First-principles data

## wurtzite GaN (P6$_{3}$mc), iridium at an interstitial site, charge +2, spin 1/2, about Cs symmetry, nucleus: Ga with 4 N at 1.92 to 1.96 Å, 5.45 Å from the atom with the most spin
HSE06 results
remark: this charge is never the stable one
quadrupole coupling eQVzz/h of ⁶⁹Ga: -10.1 MHz
field-gradient asymmetry η: 0.59
net spin on the atom (in its Voronoi cell): 0.003 electrons
net p spin on the atom (in its PAW sphere): 0.002 electrons
net d spin on the atom (in its PAW sphere): 0.001 electrons

## monoclinic Ga$_{2}$O$_{3}$, substitutional sulfur on the oxygen site paired with a vacant oxygen site, charge +1, spin 1/2, on the O site with 3 Ga at a mean 1.91 Å and the O site with 3 Ga at a mean 1.91 Å, about C1 symmetry, nucleus: Ga with 3 O at 1.85 to 1.89 Å, with the most spin
r2SCAN on HSE06 geometries results
remark: this charge is never the stable one
quadrupole coupling eQVzz/h of ⁶⁹Ga: 16.1 MHz
net spin on the atom (in its Voronoi cell): 0.386 electrons